DFT results

compound  space group  system  method  result
HfPtGa  P-6m2, no. 187  -  GGA-PBEsol  lowest optical phonon at the zone centre (negative if imaginary) 93.72 cm⁻¹
MgTlO6I  P312, no. 149  at 12 GPa  HSE06  theoretical smallest direct gap 3.009 eV